Simulation summary

crystal  method  remark  nearest surface Mo distance from adsorbate Si [Å]  nearest surface Mo distance from adsorbate H [Å]  nearest surface Mo distance from adsorbate Cl [Å]  longest Cl–Si bond in the adsorbed species [Å]  internal Si-H bond length of the adsorbate [Å]
SiHCl2/Mo(110) adsorption system  rev-vdW-DF2  some starts fell apart, so it may be short-lived  2.45  1.86  2.56  2.26  1.68